Simulation summary

| Compound | Symmetry | System | Method | Result |
|---|---|---|---|---|
| (010)-oriented Ga2AlAs3 surface | Imm2 | t_film = 18.1 Å | r2SCAN | ionisation energy 5.35 eV |
| (001)-oriented MoSi2-type CuZr2 surface | - | t_film = 11.0 Å | LDA | N(E) within ~0.2 eV of EF 1.640 states/eV per atom |